Calculated properties

## InGaZnO4 (amorphous), O atom (bonded to 2 In and 1 Ga at 1.83 to 2.25 Å), pristine structure from quench run 3
r2SCAN with semicore states results
remark: such values missed their lab check; a learned potential made the glass
¹⁷O QCC (C_Q): 3.35 MHz